DFT results

Within DFT (PBE), ZrHfSiGeO8 (space group I-4) (applied [110]–[001] shear of +1.12%) is found to have a mean distance to the closest neighbouring atom of 1.799 Å, a shortest center-to-vertex distance in the Ge coordination polyhedron of 1.786 Å and a first-shell Ge bond distance (max.) of 1.787 Å.

CdZnSSe (space group P3m1) (+1.5% biaxial strain in the (0001) plane, other dimensions held) was studied in DFT (r2SCAN), where its mean distance to the closest neighbouring atom equals 2.475 Å, its shortest center-to-vertex distance in the Zn coordination polyhedron equals 2.340 Å and its first-shell Zn bond distance (max.) equals 2.507 Å.